First-principles data

post-reaction complex of the ligand exchange Rh(CH3)Cl2 + Al(CH3)3 → Rh(CH3)2Cl + Al(CH3)2Cl in the gas phase, S = 1 / ωB97X-D3(BJ) / scissile Rh–Cl bond distance 2.44 Å / bond order (Mayer) of the Rh–Cl bond broken on going from reactants to products 0.53 / scissile Al–C bond distance 4.91 Å / bond order (Mayer) of the Al–C bond broken on going from reactants to products 0.00 / Rh–C distance (bond formed in the reaction) 2.01 Å / Mayer bond order (MBO) of the Rh–C bond created during the reaction 1.08